rev-vdW-DF2 predicts that the reaction Mo((CH3)3CN)2(N(CH3)2)2(NH3)* → Mo((CH3)3CN)2(N(CH3)2)(NH3)* + N(CH3)2* on Mo/N-terminated β-Mo2N(001) (remark: the program warned about an electronic state) has a Mo-N distance in the transition state (breaking bond) of 3.66 Å, a magnitude of the transition state's imaginary frequency (rigid slab) of 119 cm-1, a net Bader charge on the adsorbate in the transition state of -1.42 e and a zero-point correction to the forward barrier of -0.07 eV.